## defect complex of an oxygen vacancy and an added hydrogen atom near the a-Al2O3/a-InGaZn4O7 heterointerface, 2.2 Å into the a-InGaZn4O7 from interface 1
HSE06 results
remark: one site in one model; the passivant doesn't stay bonded at the defect; not checked against measurements
EB, positive when bound, relative to interstitial H 6.9 Å deep in amorphous InGaZn4O7, EF = E_CBM of amorphous InGaZn4O7: -0.40 eV